DFT results

| Crystal | Space group | Case | Method | Calculated band gap [eV] |
|---|---|---|---|---|
| (11-20) Ru2IrCo surface | P-6m2, hexagonal | 4.0 Å film | HSEsol | 0.00 |
| Mn2Fe5Co | P3m1 | (11-20) surface, 4.9 Å film | HISS | 0.00 |
| ScAl3Te6 | R3, rhombohedral | - | HSE06 hybrid DFT | 0.82 |
| (101) Ti2Ni surface | I4/mmm, tetragonal | 14.2 Å film | HSE06 hybrid DFT | 0.00 |